formula & symmetry & method & MLIP molecular adsorption energy of NH₃ (MLIP-relaxed structures) [eV] \\
\hline
K₄SnO(311) & F4̄3m & PET-MAD & -0.64 \\